1. β-gallium oxide, Te substituting for O, charge 0, on the O site with 3 Ga at 1.84 to 1.94 Å, atom: O with 4 Ga at 1.87 to 2.13 Å, 4.3 Å from the defect: r2SCAN Bader charge of O (ground state) -1.31 e, change in the Bader charge of O (from the perfect crystal) 0.00 e